Simulation summary

## baddeleyite (ZrO₂), substitutional C on the O site next to substitutional Y on the Zr site, charge 0, spin 1/2, on the O site with 3 Zr at a mean 2.09 Å, about C1 symmetry, nucleus: Zr with 6 O at 2.09 to 2.31 Å and 1 C at 2.25 Å, 2.25 Å from the atom with the most spin
PBEsol on HSE06 geometries results
remark: the isotropic part is numerically unsure by about 3 MHz; the isotropic part lacks core polarization
⁹¹Zr isotropic hyperfine coupling constant: 8.86 MHz